According to r2SCAN+rVV10 shifted to the HSE06 gap, Zn4CdTe4Se (Imm2, orthorhombic) has a calculated onset above band gap of 0.08 eV, an onset of direct absorption at 10 per μm of 3.19 eV, a direct absorption at 589 nm of 0.86 per μm and an efficiency of an ideal solar cell 0.5 μm thick by direct absorption of 19.4 %.
At the r2SCAN level, Al3Pt2NiHf3 (P-62m, hexagonal) shows a states at Fermi level with spin-orbit coupling of 0.21 per eV per atom and a cohesive energy with spin-orbit coupling of 5.83 eV/atom.
At the r2SCAN level, InGaTeO6 (P-31c) shows an electrons per atom (filled shells, Ga 4p) of 0.7, a band centre from the valence band top (filled shells, Ga 4p) of -3.51 eV, an electrons per atom (filled shells, Te 5s) of 0.7, a band centre from the valence band top (filled shells, Te 5s) of -9.12 eV, an electrons per atom (filled shells, Te 5p) of 1.2 and a band centre from the valence band top (filled shells, Te 5p) of -5.02 eV.
According to r2SCAN, ZnIn (Pm-3m) has an interband ε2 (0.5 eV) of 198, an interband ε2 (0.75 eV) of 57, an interband ε2 (1 eV) of 20, an interband ε2 (1.25 eV) of 11, an interband ε2 (1.5 eV) of 7.5 and an interband ε2 (2 eV) of 3.0.
At the r2SCAN level, AlRh5Hf2 (Pbam, orthorhombic) shows a quadrupole coupling size (Al) of 5.11 MHz and a highest NQR line (Al) of 1.42 MHz.
According to r2SCAN, Al3GaIr2 (Pmc21, orthorhombic) has an elastic constant (C44) of 103 GPa, an elastic constant (C55) of 115 GPa and an elastic constant (C66) of 106 GPa.
According to r2SCAN+rVV10, C8H9BrO2 (Pnma) has a formation energy of -0.20 eV/atom.
According to r2SCAN+rVV10, Ga2La5Te2 (Cmce, orthorhombic) has a shear modulus of 21.8 GPa, a Young's modulus of 57.4 GPa, a Poisson ratio of 0.32, a density of 6.44 g/cm³, a hydrostatic bulk modulus of 51.7 GPa and a universal anisotropy index of 0.64.
According to r2SCAN+SOC, Y2HfO5 (P21/c) has a valence spin splitting of 0.00 meV, a valence spin splitting coefficient α of 0.00 eV Å, a conduction spin splitting of 0.00 meV and a conduction spin splitting coefficient α of 0.00 eV Å.
According to r2SCAN+rVV10, C6H6N4O4 (P-1, triclinic) has an energy above hull of 444 meV/atom, a cohesive energy of 4.73 eV/atom and a density of 1.88 g/cm³.
At the r2SCAN level, Ru2Sr4O9 (P321, trigonal) shows a mean Bader basin volume (Sr) of 16.6 Å³, a mean Bader basin volume (Ru) of 9.9 Å³ and a mean Bader basin volume (O) of 14.6 Å³.
According to r2SCAN+rVV10, BaLaS2 (R-3m) has a mean Bader basin volume (Ba) of 27.4 Å³, a mean Bader basin volume (La) of 22.8 Å³ and a mean Bader basin volume (S) of 31.5 Å³.
At the r2SCAN+U level, Cr2P3O12 (R-3, rhombohedral) shows a volume of 12.3 Å³/atom.
According to r2SCAN, Ni10HoSi2 (P4/nmm, tetragonal) (remark: metallic, and in good metals electrons carry most of the heat) has a bulk over shear modulus of 2.27, a longitudinal sound speed of 5.82 km/s, a transverse sound speed of 3.07 km/s, a mean sound speed of 3.43 km/s, a Debye temperature of 450 K and a minimum lattice thermal conductivity of 1.3 W/(m K).
According to r2SCAN, AuCu2Pt2 (Cmmm, orthorhombic) has a mean interband ε2 from 800 to 2500 nm of 44.
According to r2SCAN, InAgSc (P-62m, hexagonal) has a width of hyperbolic range of 0.19 eV and a mean interband ε2 from 800 to 2500 nm of 37.